r²SCAN+rVV10 run on vacuum-separated HfO2 (110) slab containing 7 cation planes and constructed from the tetragonal structure (space group P42/nmc), symmetry-restricted bare slab, Miller indices for a 3.6 × 3.6 × 5.2 Å cell (remark: not checked against measurements; keeps its phase only while its symmetry is held) finished: mean effective coordination number CN_eff for cation plane 1 from the top surface and its counterpart from the bottom surface = 4.9, mean effective coordination number CN_eff for cation plane 2 from the top surface and its counterpart from the bottom surface = 6.3, mean effective coordination number CN_eff for cation plane 3 from the top surface and its counterpart from the bottom surface = 6.6, mean effective coordination number CN_eff for cation plane 4 from the top surface and its counterpart from the bottom surface = 6.6